Calculated properties

When Al-site Ga in alpha-Al2O3 (R-3c, #167) (charge -1, spin 1/2, about C3 symmetry, nucleus: Al with 6 O at 1.81 to 1.99 Å, 3.67 Å from the atom with the most spin, mean of 3 alike) is calculated with r²SCAN on HSE06 geometries (remark: this charge is never the stable one), the ²⁷Al quadrupolar coupling constant is -3.76 MHz and the N↑ − N↓ in the atom's Voronoi cell is 0.002 electrons.
We ran PBEsol on HSE06 geometries on a complex of a N vacancy and N-site O in wurtzite AlN (charge +1, spin 1/2, about Cs symmetry, nucleus: Al with 3 N at 1.87 to 1.90 Å, 3.1 Å from the atom with the most spin, mean of 2 alike) and found that its ²⁷Al quadrupolar coupling constant is 9.34 MHz and its N↑ − N↓ in the atom's Voronoi cell is 0.133 electrons.